Simulation summary

intermetallic YPd₅Al₂(0 0 1) surface [I4/mmm], 2 Pd termination above Al; DFT-r2SCAN; work function 4.68 eV
Ti6CO3N2 [C2/m], (001) surface, ending in half a plane of N over Ti, O, Ti and N; DFT-r2SCAN; work function 3.66 eV
intermetallic ScPd₂In₄(1 0 1) surface [P4/mmm], half a plane of Sc termination above In; DFT-r2SCAN; work function 3.76 eV
intermetallic Mo₆Co₇(0001) surface [R-3m], 3 Co termination above Mo; DFT-r2SCAN; work function 5.05 eV
intermetallic SrRhPdBi₂(0 0 1) surface [P2₁/m], Sr termination above Bi; r2SCAN+rVV10; work function 2.20 eV
intermetallic Zr₆Pd₇Al₁₆(1 0 0) surface [Fm-3m], 4 Al termination above Zr₄Pd₃; DFT-r2SCAN; work function 4.29 eV
C15 LaMg₂(1 1 1) surface, half a plane of La termination above Mg; DFT-r2SCAN; work function 3.09 eV
terbium bismuth oxide (Tb₂BiO₂) [I4/mmm], (0 0 1) surface plane, Tb termination above 2 O; DFT-r2SCAN; work function 3.97 eV
uranium rhenium carbide (UReC₂) [Pnma], (0 0 1) surface plane, C termination above U; DFT-r2SCAN; work function 4.25 eV
intermetallic Sr₂₁In₈Pb₇(1 0 0) surface [Fm-3m], Pb termination above 4 In; DFT-r2SCAN; work function 3.69 eV
Zr5Sn3Si [P63/mcm], (0001) surface, ending in half a plane of Zr2Si over Zr3Sn3; DFT-r2SCAN; work function 3.46 eV
hafnium zirconium nitride (HfZr₅N₃) [Cmmm], (1 1 0) surface plane, half a plane of N termination above Hf; DFT-r2SCAN; work function 3.66 eV